## a-InGaZnO₄ at a low density of 5.24 g/cm³, Zn atom (neighbours O at 1.92, 2.03 and 2.24 Å; H at 1.67 Å; nearest metal Zn at 2.88 Å; 1.67 Å from the defect) at an O vacancy holding one H (charge -1; as H on metal; the missing O was bonded to 2 In and 2 Zn; nearest metals In at 1.5 Å, In at 2.1 Å, Zn at 2.5 Å, Zn at 2.6 Å and Ga at 3.9 Å)
DFT (r2SCAN) results
remark: not checked against measurements; a learned potential made the glass; metals trap two of the electrons, and in HSE06 such forms are almost never as stable as charge +1; without the cell's charged background, about 0.2 eV higher per unit of positive charge; with the core hole its sign may differ
initial-state Zn 1s binding-energy shift (relative to its element's mean in the defect-free film): 0.74 eV
initial-state Zn 1s binding-energy shift (relative to the same atom without the defect): -0.06 eV